Calculated properties

crystal & system & method & remark & result \\
\hline
In-substituted CoSi$_{2}$(110) (one Co replaced in the terminating Co/Si plane) & In moves off-site on relaxation & RPBE on rescaled rev-vdW-DF2 geometries & the same calculation in rev-vdW-DF2 missed its lab check on pure metals & substitution energy (In taken from gaseous InH3 minus 3/2 H2, Co returned to ferromagnetic solid Co) -0.93 eV; segregation energy (from the like site 3.8 Å deep, negative if this site is favored) -3.02 eV \\
Ge in place of one Ti atom 4.6 Å below the Si/Ti-terminated C54-TiSi2(131) surface & axes a < b < c & r²SCAN+rVV10 on rescaled rev-vdW-DF2 geometries & the same calculation in rev-vdW-DF2 missed its lab check on pure metals & substitution energy (Ge taken from solid Ge, Ti returned to solid Ti) 4.36 eV \\
hexagonal MoSi$_{2}$(10$\bar{1}$1), Si-terminated, with one Si at 0.6 Å depth replaced by Sn & - & r²SCAN+rVV10 on rescaled rev-vdW-DF2 geometries & the same calculation in rev-vdW-DF2 missed its lab check on pure metals & substitution energy (Sn taken from solid α-Sn, Si returned to solid Si) -0.07 eV; segregation energy (from the like site 4.5 Å deep, negative if this site is favored) -2.18 eV \\